Relaxed structures from a DFT study of As on Al's site at the As core of the perfect 60° dislocation in AlAs (F-43m)

They can include metastable forms and reference structures, such as a clean host or a free molecule. Learned potentials proposed many of the starting structures, and made any amorphous part.

The defect in the dipole's cell (Al287As289, charge -2), relaxed in r2SCAN:
576
Lattice="18.933 -19.7561 -0.9002 22.6942 19.7561 0.4501 0 0 16.0645" pbc="T T T"
As 24.798 -0.428 -0.262
As 23.029 -3.706 -0.006
Al 18.336 -2.875 0
Al 25.339 -2.851 -0.011
Al 23.195 -6.167 0.124
As 16.089 -3.732 0.135
As 30.378 -3.402 0.129
As 20.656 -16.875 0.205
Al 23.024 -16.033 0.195
As 23.199 -13.564 0.224
Al 25.557 -12.758 0.225
As 25.621 -10.267 0.208
Al 20.938 -9.459 0.216
Al 27.962 -9.414 0.234
As 20.887 -6.998 0.159
As 27.979 -6.9 0.172
Al 30.32 -5.96 0.223
Al 16.12 -16.066 0.264
As 16.282 -13.609 0.331
Al 18.584 -12.761 0.264
As 18.635 -10.303 0.271
Al 16.267 -6.186 0.253
As 11.094 -0.636 0.338
Al 14.064 -9.492 0.403
As 14.01 -7.059 0.42
Al 11.635 -3.008 0.422
Al 32.945 -2.757 0.403
As 11.778 -10.303 0.527
Al 9.465 -6.377 0.636
As 33.72 -0.403 0.602
As 40.488 -0.438 0.587
Al 36.048 0.405 0.593
As 7.145 -7.058 0.742
As 9.463 -3.989 0.754
As 36.518 2.842 0.783
Al 5.184 -2.833 0.894
Al 34.473 7.037 0.912
Al 1.226 0.444 1.042
Al 32.143 3.953 0.986
As 32.157 6.359 1.024
As 5.759 -0.415 1.077
Al 8.191 0.36 1.075
As 8.806 2.791 1.094
Al 11.257 3.59 1.14
Al 29.841 10.28 1.127
Al 30.325 0.867 1.243
As 29.859 3.25 1.222
As 11.296 6.105 1.168
Al 27.574 7.087 1.248
As 13.67 9.476 1.223
As 27.534 9.516 1.24
As 25.321 6.181 1.325
Al 13.652 6.96 1.275
As 20.679 9.442 1.331
Al 16.022 10.285 1.296
Al 22.988 10.287 1.311
As 23.053 12.749 1.332
As 16.093 12.769 1.288
Al 18.453 13.572 1.338
Al 25.357 13.621 1.297
As 16.214 2.835 1.423
Al 25.478 3.727 1.389
As 18.399 6.145 1.365
Al 20.713 6.976 1.366
As 18.664 16.036 1.388
As 25.553 16.074 1.373
Al 21.039 16.884 1.405
As 14.377 -0.553 1.501
As 23.219 2.859 1.482
Al 18.537 3.675 1.461
Al 16.639 0.383 1.644
As 21.358 -0.441 1.729
As 28.271 -0.338 1.724
Al 23.629 0.418 1.72
As 19.526 -3.722 2.023
As 26.628 -3.64 2.035
Al 21.805 -2.878 1.974
As 24.406 -6.971 2.145
Al 14.918 -2.927 2.149
Al 28.968 -2.709 2.059
Al 19.539 -16.041 2.222
Al 22.046 -12.741 2.235
As 22.107 -10.273 2.225
Al 24.436 -9.446 2.209
As 17.431 -7.035 2.243
Al 19.708 -6.178 2.161
Al 26.733 -6.113 2.159
As 17.213 -16.908 2.261
As 19.72 -13.581 2.265
As 29.119 -10.301 2.26
Al 17.488 -9.483 2.285
As 31.484 -6.878 2.258
Al 15.171 -12.764 2.352
As 15.2 -10.322 2.39
Al 12.861 -6.266 2.446
Al 33.87 -6.133 2.394
As 12.73 -3.839 2.432
As 34.045 -3.662 2.434
Al 36.477 -2.868 2.502
Al 32.546 0.665 2.516
Al 10.623 -9.539 2.559
As 10.603 -7.131 2.623
As 37.066 -0.451 2.618
Al 39.422 0.413 2.616
Al 6.071 -6.193 2.771
Al 8.51 -3.06 2.804
Al 35.466 3.753 2.806
As 6.188 -3.752 2.873
As 33.184 3.02 2.939
As 35.573 6.188 2.894
As 2.314 -0.406 3.045
As 9.13 -0.672 3.088
Al 4.687 0.45 3.077
As 5.229 2.883 3.103
As 12.515 2.905 3.137
Al 7.654 3.651 3.118
As 7.778 6.139 3.141
Al 31.011 7.095 3.065
As 30.991 9.512 3.116
As 28.72 6.315 3.248
Al 10.149 6.933 3.198
Al 12.507 10.353 3.217
Al 28.787 3.888 3.297
As 14.865 6.141 3.308
Al 24.171 7.002 3.335
As 17.191 9.443 3.312
As 24.127 9.461 3.312
Al 19.523 10.267 3.337
Al 26.407 10.342 3.25
As 19.598 12.735 3.344
As 26.454 12.782 3.29
Al 21.928 13.579 3.346
As 26.6 2.909 3.42
Al 14.919 3.648 3.367
As 21.881 6.155 3.38
Al 17.203 6.964 3.358
As 22.144 16.039 3.403
Al 24.48 16.92 3.392
As 19.754 2.848 3.486
Al 22.043 3.695 3.471
As 13.386 0.493 3.551
As 17.868 -0.46 3.693
Al 20.139 0.399 3.692
Al 27.106 0.501 3.697
As 24.853 -0.416 3.759
As 23.033 -3.7 4.009
Al 18.332 -2.894 4.01
Al 25.345 -2.848 4.005
Al 23.196 -6.163 4.14
As 16.106 -3.799 4.148
As 30.357 -3.416 4.138
As 20.661 -16.872 4.222
Al 23.028 -16.031 4.216
As 23.199 -13.563 4.242
Al 25.557 -12.761 4.248
As 25.618 -10.27 4.226
Al 20.937 -9.458 4.232
As 20.887 -6.996 4.175
As 27.973 -6.906 4.188
Al 30.312 -5.966 4.237
Al 16.106 -16.069 4.278
As 16.277 -13.611 4.346
Al 18.58 -12.763 4.28
As 18.633 -10.305 4.288
Al 27.961 -9.419 4.254
Al 16.277 -6.231 4.256
Al 14.059 -9.513 4.413
As 14.01 -7.085 4.426
Al 32.897 -2.743 4.42
As 11.282 -0.502 4.368
As 11.771 -10.325 4.541
Al 11.723 -2.955 4.484
As 40.517 -0.445 4.606
As 33.513 -0.336 4.56
Al 35.927 0.419 4.599
Al 9.485 -6.333 4.655
As 7.164 -7.03 4.758
As 9.522 -3.933 4.781
As 36.493 2.841 4.794
Al 5.188 -2.84 4.899
Al 34.464 7.013 4.926
Al 32.148 3.893 4.996
As 32.151 6.309 5.042
As 5.783 -0.423 5.077
Al 1.242 0.446 5.059
Al 8.213 0.36 5.079
As 8.83 2.782 5.132
Al 29.848 10.305 5.14
Al 11.322 3.487 5.216
As 11.316 6.033 5.227
Al 27.562 7.125 5.238
As 13.669 9.464 5.244
As 27.536 9.548 5.244
As 29.909 3.071 5.277
As 25.32 6.187 5.34
Al 13.653 6.944 5.3
As 20.677 9.438 5.346
Al 16.021 10.275 5.313
Al 22.988 10.285 5.325
As 23.052 12.748 5.346
As 16.096 12.757 5.306
Al 25.358 13.616 5.314
As 16.198 2.793 5.408
Al 25.466 3.73 5.427
As 18.393 6.131 5.378
Al 20.709 6.969 5.382
Al 18.455 13.565 5.354
As 18.671 16.027 5.404
As 25.555 16.072 5.384
Al 21.044 16.88 5.42
As 23.21 2.861 5.494
Al 18.518 3.655 5.462
As 14.533 -0.783 5.727
As 21.354 -0.441 5.734
As 28.277 -0.375 5.748
Al 16.659 0.328 5.687
Al 23.623 0.419 5.717
As 19.526 -3.724 6.04
Al 21.805 -2.877 5.99
As 26.624 -3.649 6.054
Al 28.973 -2.741 6.085
Al 19.536 -16.041 6.236
As 22.103 -10.274 6.242
Al 24.432 -9.448 6.226
As 24.402 -6.974 6.161
Al 19.707 -6.179 6.179
Al 26.729 -6.12 6.176
Al 15.02 -3.077 6.238
As 17.208 -16.907 6.271
As 19.717 -13.581 6.281
Al 22.043 -12.741 6.252
As 29.12 -10.307 6.277
Al 17.488 -9.487 6.304
As 17.431 -7.041 6.269
As 31.483 -6.876 6.273
Al 15.172 -12.763 6.37
As 15.199 -10.322 6.407
Al 33.871 -6.131 6.401
As 34.049 -3.657 6.426
Al 30.184 0.918 6.436
Al 12.861 -6.305 6.456
As 12.776 -3.896 6.465
Al 36.48 -2.865 6.51
Al 10.62 -9.548 6.568
As 10.597 -7.144 6.635
As 37.056 -0.446 6.58
Al 39.416 0.413 6.604
Al 32.699 0.641 6.697
Al 6.059 -6.21 6.788
Al 8.467 -3.096 6.819
Al 35.484 3.755 6.834
As 6.153 -3.773 6.888
As 35.575 6.19 6.915
As 33.198 3.034 6.982
As 9.063 -0.728 7.094
As 2.328 -0.406 7.059
Al 4.709 0.444 7.09
As 5.237 2.88 7.12
Al 7.664 3.644 7.143
Al 31.008 7.1 7.066
As 30.988 9.514 7.124
As 12.661 2.689 7.24
Al 28.776 3.972 7.236
As 7.781 6.135 7.161
As 28.7 6.378 7.233
Al 10.155 6.924 7.219
Al 12.507 10.351 7.233
As 14.875 6.119 7.324
As 17.192 9.437 7.329
As 24.124 9.46 7.329
Al 26.409 10.325 7.274
As 26.446 12.766 7.309
As 26.622 2.889 7.423
Al 14.977 3.625 7.384
As 21.884 6.155 7.396
Al 17.208 6.958 7.373
Al 24.173 7.004 7.35
Al 19.523 10.265 7.352
As 19.598 12.733 7.361
Al 21.928 13.578 7.362
As 22.146 16.038 7.42
Al 24.483 16.922 7.403
Al 13.186 0.209 7.469
As 19.753 2.85 7.497
Al 22.041 3.694 7.486
As 17.915 -0.459 7.733
Al 20.175 0.405 7.722
Al 27.052 0.445 7.71
As 24.797 -0.426 7.768
As 23.028 -3.705 8.026
Al 18.364 -2.889 8.044
Al 25.337 -2.849 8.02
As 20.656 -16.874 8.236
Al 23.027 -16.035 8.23
As 25.618 -10.269 8.241
Al 20.934 -9.458 8.25
As 20.885 -6.997 8.194
As 27.977 -6.903 8.203
Al 23.192 -6.165 8.157
As 16.166 -3.844 8.24
As 30.376 -3.404 8.161
Al 16.118 -16.066 8.297
As 23.197 -13.565 8.257
Al 18.581 -12.761 8.299
Al 25.556 -12.762 8.262
As 18.632 -10.305 8.309
Al 27.962 -9.419 8.268
Al 16.295 -6.267 8.31
Al 30.318 -5.962 8.255
As 16.279 -13.609 8.364
Al 14.063 -9.512 8.434
As 14.016 -7.087 8.45
Al 32.944 -2.758 8.435
As 11.153 -0.654 8.396
Al 11.647 -3.041 8.472
As 11.774 -10.313 8.556
As 33.719 -0.405 8.634
As 40.491 -0.438 8.616
Al 36.046 0.404 8.626
Al 9.461 -6.383 8.669
As 7.141 -7.063 8.775
As 9.46 -3.996 8.792
As 36.516 2.841 8.816
Al 5.18 -2.837 8.918
Al 34.471 7.029 8.942
Al 32.14 3.95 9.017
As 5.778 -0.425 9.101
Al 8.218 0.344 9.088
Al 1.232 0.444 9.068
As 8.857 2.765 9.142
As 32.154 6.355 9.054
Al 11.369 3.451 9.228
As 11.33 6.007 9.232
Al 29.839 10.276 9.159
Al 30.324 0.865 9.274
As 29.857 3.248 9.253
Al 13.66 6.936 9.31
Al 27.574 7.085 9.279
As 13.672 9.458 9.257
As 27.532 9.514 9.272
Al 16.021 10.277 9.326
Al 22.989 10.287 9.342
As 16.092 12.763 9.32
Al 25.355 13.62 9.327
As 16.241 2.834 9.441
Al 25.477 3.727 9.419
As 18.405 6.146 9.395
As 25.32 6.181 9.356
Al 20.717 6.978 9.397
As 20.68 9.444 9.361
As 23.052 12.749 9.362
Al 18.452 13.569 9.369
As 18.665 16.034 9.419
As 25.549 16.073 9.399
Al 21.04 16.884 9.434
As 23.218 2.86 9.51
Al 18.554 3.677 9.484
As 14.431 -0.545 9.606
Al 16.67 0.383 9.677
As 21.371 -0.44 9.771
As 28.27 -0.338 9.755
Al 23.638 0.421 9.756
Al 21.82 -2.876 10.015
As 19.544 -3.722 10.073
As 26.627 -3.637 10.066
Al 28.968 -2.709 10.09
Al 24.432 -9.443 10.239
As 24.404 -6.968 10.176
Al 19.714 -6.179 10.202
Al 26.73 -6.109 10.187
Al 14.931 -2.933 10.15
As 17.21 -16.908 10.293
Al 19.536 -16.041 10.253
As 19.717 -13.581 10.299
Al 22.042 -12.74 10.266
As 22.103 -10.272 10.258
As 29.121 -10.314 10.285
Al 17.492 -9.497 10.336
As 17.445 -7.055 10.315
As 31.484 -6.882 10.288
Al 15.17 -12.767 10.388
As 15.2 -10.326 10.428
Al 33.871 -6.136 10.424
Al 12.867 -6.286 10.472
As 12.748 -3.867 10.471
As 34.045 -3.664 10.466
Al 36.478 -2.869 10.533
Al 32.544 0.665 10.548
Al 10.622 -9.549 10.588
As 37.067 -0.452 10.649
Al 39.424 0.411 10.645
As 10.604 -7.142 10.652
Al 6.054 -6.212 10.803
Al 8.458 -3.102 10.835
Al 35.465 3.752 10.839
As 6.144 -3.776 10.905
As 35.572 6.186 10.928
As 33.182 3.019 10.972
As 9.032 -0.726 11.123
As 2.318 -0.408 11.07
Al 4.695 0.444 11.102
As 5.24 2.877 11.131
Al 7.673 3.635 11.148
Al 31.01 7.09 11.097
As 30.988 9.506 11.148
As 7.782 6.128 11.17
Al 10.157 6.914 11.22
Al 12.508 10.346 11.245
As 12.658 2.734 11.287
Al 28.785 3.886 11.328
As 14.879 6.132 11.343
As 28.718 6.312 11.28
As 17.193 9.443 11.344
As 24.123 9.458 11.344
Al 26.402 10.335 11.282
As 26.439 12.772 11.322
Al 14.987 3.643 11.41
As 21.883 6.158 11.412
Al 17.213 6.965 11.389
Al 24.172 7.001 11.366
Al 19.525 10.268 11.368
As 19.598 12.735 11.375
Al 21.928 13.579 11.377
As 22.143 16.039 11.433
Al 24.479 16.919 11.42
Al 13.145 0.272 11.494
As 19.763 2.857 11.519
As 26.598 2.908 11.452
Al 22.051 3.699 11.503
As 17.883 -0.445 11.735
Al 20.154 0.409 11.73
Al 27.109 0.502 11.732
As 24.856 -0.415 11.796
As 23.04 -3.699 12.05
Al 18.34 -2.877 12.048
Al 25.351 -2.846 12.041
As 20.66 -16.875 12.249
Al 23.025 -16.034 12.237
As 20.892 -6.995 12.216
As 27.973 -6.899 12.212
Al 23.2 -6.162 12.176
As 16.1 -3.753 12.178
As 30.359 -3.414 12.168
Al 16.105 -16.07 12.312
As 23.197 -13.565 12.268
Al 18.581 -12.766 12.319
Al 25.553 -12.758 12.268
As 18.637 -10.309 12.336
As 25.617 -10.268 12.251
Al 20.938 -9.458 12.269
Al 27.957 -9.409 12.269
Al 16.268 -6.201 12.301
Al 30.313 -5.964 12.265
As 16.276 -13.612 12.382
Al 14.061 -9.509 12.449
As 11.127 -0.633 12.41
As 14.012 -7.079 12.464
Al 11.634 -3.015 12.488
Al 32.899 -2.743 12.452
As 11.773 -10.322 12.574
As 40.519 -0.447 12.636
As 33.514 -0.335 12.592
Al 35.928 0.419 12.63
Al 9.463 -6.378 12.683
As 7.142 -7.055 12.79
As 9.457 -3.991 12.808
As 36.493 2.842 12.827
Al 5.171 -2.839 12.936
Al 32.148 3.894 13.029
Al 34.464 7.015 12.959
As 5.754 -0.423 13.12
Al 8.19 0.346 13.113
Al 1.244 0.443 13.086
As 32.152 6.311 13.075
As 8.844 2.768 13.161
As 11.319 6.032 13.248
Al 29.838 10.286 13.173
As 29.909 3.072 13.31
Al 11.345 3.486 13.252
Al 13.657 6.945 13.327
Al 27.559 7.117 13.272
As 13.671 9.464 13.274
As 27.526 9.537 13.277
Al 16.023 10.276 13.344
As 16.097 12.758 13.337
Al 25.353 13.616 13.347
As 18.406 6.152 13.413
As 25.317 6.183 13.374
Al 20.72 6.981 13.416
As 20.681 9.446 13.379
Al 22.99 10.288 13.358
As 23.049 12.749 13.379
Al 18.456 13.566 13.386
As 18.672 16.027 13.436
As 25.542 16.07 13.418
As 16.241 2.848 13.466
As 23.21 2.861 13.53
Al 18.557 3.684 13.504
Al 25.466 3.728 13.461
Al 21.046 16.879 13.452
As 14.414 -0.517 13.617
Al 16.66 0.398 13.693
As 21.354 -0.438 13.774
As 28.28 -0.374 13.781
Al 23.625 0.42 13.754
Al 21.806 -2.875 14.026
As 19.523 -3.716 14.077
As 26.629 -3.648 14.089
Al 28.976 -2.74 14.118
As 24.407 -6.974 14.194
Al 19.706 -6.171 14.214
Al 26.733 -6.12 14.207
Al 14.925 -2.907 14.161
As 17.21 -16.909 14.303
Al 19.538 -16.045 14.267
As 19.721 -13.587 14.315
Al 22.046 -12.743 14.281
As 22.108 -10.276 14.274
As 29.114 -10.277 14.292
Al 17.484 -9.47 14.342
Al 24.436 -9.448 14.255
As 17.424 -7.016 14.308
As 31.485 -6.869 14.302
Al 15.173 -12.758 14.405
As 15.199 -10.315 14.445
Al 33.873 -6.128 14.433
Al 12.867 -6.276 14.486
As 12.751 -3.856 14.475
As 34.051 -3.655 14.458
Al 36.482 -2.865 14.542
Al 30.186 0.92 14.471
Al 10.626 -9.54 14.602
As 37.058 -0.445 14.612
Al 39.419 0.412 14.636
As 10.606 -7.134 14.667
Al 32.701 0.642 14.729
Al 6.052 -6.216 14.821
As 6.135 -3.78 14.923
Al 8.446 -3.108 14.85
Al 35.485 3.758 14.867
As 35.576 6.194 14.949
As 33.199 3.036 15.015
As 8.995 -0.732 15.146
As 2.314 -0.406 15.097
Al 4.688 0.448 15.125
As 5.223 2.882 15.144
Al 31.011 7.103 15.1
Al 7.643 3.652 15.15
As 7.774 6.144 15.18
Al 10.137 6.967 15.216
As 30.993 9.517 15.158
As 12.627 2.772 15.299
Al 28.777 3.974 15.27
As 28.702 6.379 15.267
Al 26.407 10.322 15.307
Al 12.508 10.361 15.259
As 26.44 12.762 15.342
Al 14.972 3.649 15.43
As 14.874 6.137 15.36
As 21.885 6.156 15.43
Al 17.211 6.966 15.408
Al 24.174 7.004 15.384
As 17.192 9.444 15.363
As 24.123 9.459 15.362
Al 19.525 10.268 15.386
As 19.598 12.736 15.395
Al 21.928 13.579 15.397
Al 24.481 16.921 15.442
Al 13.076 0.311 15.471
As 19.756 2.858 15.542
As 26.623 2.89 15.458
Al 22.046 3.696 15.525
As 22.144 16.038 15.456
As 17.877 -0.442 15.748
Al 20.155 0.411 15.748
Al 27.053 0.445 15.744
